DFT (LDA) gives a neutral missing oxygen atom (V_O) (site 1 of 6) in CuZnO2 (space group P3m1, #156) (48-atom cell) an electronic DOS in a window of about ±0.4 eV centered on the Fermi energy of 0.587 states/eV per atom.
DFT-PBEsol predicts that a neutral missing nitrogen atom (V_N) (next to 4 In and 2 Y) in YInN2 (space group P4/mmm, #123) (32-atom cell) (remark: doubtful) has an electronic DOS in a window of about ±0.4 eV centered on the Fermi energy of 0.121 states/eV per atom.